Calculated properties

r2SCAN+rVV10 gives single-layer WSi2N4 on a titanium(0001) electrode an unrelaxed work of separation W_sep of 1.32 J m-2, an interlayer distance of 2.24 Å, a contact work function of 4.68 eV and a vacuum level shift on adding the 2D layer of -1.06 eV.
r2SCAN+rVV10 gives single-layer phosphorene on a rhenium(10-10) electrode (remark: the sheet didn't stay whole) an unrelaxed work of separation W_sep of 3.97 J m-2, an interlayer distance of 1.63 Å, a contact work function of 4.83 eV and a vacuum level shift on adding the 2D layer of -0.0589 eV.
r2SCAN+rVV10 gives single-layer gallium telluride on a palladium(100) electrode an unrelaxed work of separation W_sep of 1.62 J m-2, an interlayer distance of 2.24 Å, a contact work function of 5.16 eV and a vacuum level shift on adding the 2D layer of -0.672 eV.
r2SCAN+rVV10 predicts that single-layer molybdenum diselenide on a dicalcium nitride electrode has an unrelaxed work of separation W_sep of 1.50 J m-2, an interlayer distance of 2.66 Å, a contact work function of 3.58 eV and a vacuum level shift on adding the 2D layer of 0.849 eV.
r2SCAN+rVV10 gives single-layer WSSe (S side down) on a thallium(0001) electrode an unrelaxed work of separation W_sep of 0.451 J m-2, an interlayer distance of 3.14 Å, a contact work function of 3.54 eV and a vacuum level shift on adding the 2D layer of 0.0307 eV.
r2SCAN+rVV10 gives monolayer GaTe on Sn(100) an unrelaxed work of separation W_sep of 0.320 J m-2, an interlayer distance of 3.57 Å, a contact work function of 4.21 eV and a vacuum level shift on adding the 2D layer of -0.0537 eV.
r2SCAN+rVV10 predicts that single-layer palladium diselenide on a palladium(111) electrode has an unrelaxed work of separation W_sep of 1.88 J m-2, an interlayer distance of 2.06 Å, a contact work function of 5.32 eV and a vacuum level shift on adding the 2D layer of -0.284 eV.
r2SCAN+rVV10 gives single-layer MoSSe (Se side down) on a nickel disilicide (111) electrode an unrelaxed work of separation W_sep of 0.381 J m-2, an interlayer distance of 3.15 Å, a contact work function of 4.56 eV and a vacuum level shift on adding the 2D layer of 0.655 eV.
r2SCAN+rVV10 gives single-layer hafnium disulfide on an AuIn2(111) electrode an unrelaxed work of separation W_sep of 0.527 J m-2, an interlayer distance of 2.61 Å, a contact work function of 4.20 eV and a vacuum level shift on adding the 2D layer of 0.886 eV.
r2SCAN+rVV10 predicts that single-layer WSi2N4 on a tungsten(110) electrode has an unrelaxed work of separation W_sep of 0.429 J m-2, an interlayer distance of 3.42 Å, a contact work function of 4.90 eV and a vacuum level shift on adding the 2D layer of -0.971 eV.
r2SCAN+rVV10 predicts that single-layer gallium(II) sulfide on a ruthenium(0001) electrode has an unrelaxed work of separation W_sep of 1.29 J m-2, an interlayer distance of 2.24 Å, a contact work function of 5.15 eV and a vacuum level shift on adding the 2D layer of -0.695 eV.
r2SCAN+rVV10 gives monolayer SnO on Pt3Sn(111) an unrelaxed work of separation W_sep of 1.92 J m-2, an interlayer distance of 2.41 Å, a contact work function of 5.27 eV and a vacuum level shift on adding the 2D layer of -1.57 eV.
r2SCAN+rVV10 gives single-layer MoSSe (Se side down) on a ruthenium(11-20) electrode an unrelaxed work of separation W_sep of 1.70 J m-2, an interlayer distance of 2.17 Å, a contact work function of 4.44 eV and a vacuum level shift on adding the 2D layer of 0.881 eV.
r2SCAN+rVV10 predicts that single-layer hafnium diselenide on a dicalcium nitride electrode has an unrelaxed work of separation W_sep of 1.75 J m-2, an interlayer distance of 2.51 Å, a contact work function of 3.57 eV and a vacuum level shift on adding the 2D layer of 1.12 eV.
r2SCAN+rVV10 gives single-layer tin disulfide on a titanium(10-10) electrode (remark: the sheet didn't stay whole) an unrelaxed work of separation W_sep of 10.3 J m-2, an interlayer distance of 0.809 Å, a contact work function of 3.85 eV and a vacuum level shift on adding the 2D layer of 1.20 eV.
r2SCAN+rVV10 predicts that single-layer molybdenum ditelluride on a cobalt(10-10) electrode has an unrelaxed work of separation W_sep of 1.18 J m-2, an interlayer distance of 2.33 Å, a contact work function of 4.84 eV and a vacuum level shift on adding the 2D layer of -0.600 eV.